Simulation summary

## α-Al<sub>2</sub>O<sub>3</sub>, P incorporated on the O sublattice (PO), μ<sub>tot</sub>(q = +1) = 0 μB, μ<sub>tot</sub>(q = 0) = 1 μB
DD-r2SCAN results
donor level (+1/0) above E<sub>v</sub>: 4.62 eV
donor level (+1/0) below E<sub>c</sub>: 5.53 eV

## FeSi-type RuSi (P2<sub>1</sub>3, cubic), Ti interstitial defect (Ti<sub>i</sub>)
r2SCAN with HSE06 band edges + a hydrogenic model with r2SCAN's band mass results
remark: an unsure finite-size correction; a lower state may be missing; the guest may have taken a host atom's site; spin-orbit coupling matters here, and is left out; less sure for a partly filled d or f shell; a level near a band edge may be too shallow; this method missed its lab check
double donor level (+2/+1) above E<sub>v</sub>: 0.70 eV
double donor level (+2/+1) below E<sub>c</sub>: 0.05 eV

## BN (F-43m, cubic), Co incorporated on the B sublattice (CoB), lowest-energy configuration for each charge state
DD-r2SCAN results
remark: the spin is unsure; not checked against measurements
acceptor level (0/-1) above E<sub>v</sub>: 2.36 eV
pressure coefficient of the (0/-1) charge transition level with respect to the valence band edge: 9 meV/GPa
pressure coefficient of the depth of the (0/-1) charge transition level below the conduction band edge: -5 meV/GPa

## tungstenite (WS<sub>2</sub>) (P6<sub>3</sub>/mmc, hexagonal), La incorporated on the W sublattice (LaW)
G0W0@r2SCAN + r2SCAN+rVV10 relaxation energies results
remark: not converged with the cell's size; less sure for a partly filled d or f shell; a charge may not be stable; not checked against measurements
triple acceptor level (-2/-3) above E<sub>v</sub>: 1.53 eV